vdW-DF2 gives atomic S adsorbed on bare CoSi2(111), ending in a Si-Co-Si trilayer (0.91 adsorbates per nm²) (remark: a bond of the surface opens) a shortest adsorbate–surface S–Si distance of 2.37 Å.

r²SCAN+rVV10 predicts that SO₂ on the bare (001) surface of TiSi₂ in the C54 structure (adsorbed as the whole molecule, 0.64 per square nanometre) (remark: the thin slab distorts; the surface is metastable, as it has a lower form; at best metastable, as a reacted form is lower in r2SCAN+rVV10) has a shortest adsorbate–surface S–Si distance of 2.33 Å, a shortest adsorbate–surface O–Ti distance of 2.03 Å, a shortest adsorbate–surface O–Si distance of 1.88 Å and a largest-magnitude change in S-O bond length on adsorption (signed) of 0.210 Å.